{"compound": "tetragonal SmNi₂Si₂ (100) surface", "space_group": "I4/mmm", "system": "4.0 Å thick film", "method": "DFT-PBEsol", "density of states N(E) averaged over approximately E_F ± 0.2 eV [states/eV per atom]": 2.509, "spin polarization near the Fermi level [%]": 67.12, "largest on-site spin moment [μB]": 5.566}
{"compound": "α-LiNbWO₆ (100) surface", "system": "4.7 Å thick film", "method": "optPBE-vdW", "electron affinity [eV]": 4.3}
{"compound": "HfSeTe", "space_group": "Cm", "method": "r²SCAN+rVV10", "remark": "doubtful: the average over energy may be far from the value at the Fermi level itself, and can even change the other way", "density of states N(E) averaged over approximately E_F ± 0.4 eV [states/eV per atom]": 0.140}
{"compound": "monoclinic Ag₈Sn₃ (100) surface", "space_group": "C2/m", "system": "4.5 Å thick film", "method": "DFT-PBEsol", "density of states N(E) averaged over approximately E_F ± 0.2 eV [states/eV per atom]": 0.444}
{"compound": "Sc5RuAu4", "space_group": "P4/mmm", "method": "DFT-r2SCAN", "ΔH_f [eV per atom]": -0.8}
{"compound": "trigonal Ru₂RhCo₅", "space_group": "P3m1", "system": "Ni_Co (next to 12 Co), 5% Ni substitution", "method": "DFT-r2SCAN", "density of states N(E) averaged over approximately E_F ± 0.4 eV [states/eV per atom]": 0.955, "spin polarization near the Fermi level [%]": -21.35, "net spin magnetisation per cell [μB]": 36.25, "largest on-site spin moment [μB]": 1.985}
{"compound": "triclinic La₄BiSb₂Te", "space_group": "P1̄", "method": "DFT-r2SCAN", "ΔH_f [eV per atom]": -1.6}
{"compound": "tetragonal Sc₂NbPt₉", "space_group": "P4/mmm", "system": "Ir_Pt (site 2 of 4), 1/18 substitution", "method": "DFT-r2SCAN", "substitutional energy [eV]": 0.8}
{"compound": "Hf2WGa2", "space_group": "P4/mbm", "system": "(100) surface, 3.4 Å film", "method": "DFT-r2SCAN", "work function [eV]": 4.1}
{"compound": "Cd3Zn3S4Te2", "space_group": "P3m1", "system": "neutral Te vacancy (site 2 of 2), 36-atom cell, from the pure elements", "method": "DFT-PBEsol", "formation energy [eV]": 2.9}
{"compound": "Rh4PdAl5", "space_group": "P4/mmm", "method": "DFT-HSE06", "density of states N(E) averaged over approximately E_F ± 0.2 eV [states/eV per atom]": 0.199}
{"compound": "monoclinic ordered CaAlSi₀.₅Ge₀.₅O₄F", "space_group": "C2", "method": "PBE0", "transverse sound velocity v_t of the polycrystalline aggregate [km s⁻¹]": 4.479, "elastic Debye temperature θ_D [K]": 663.5}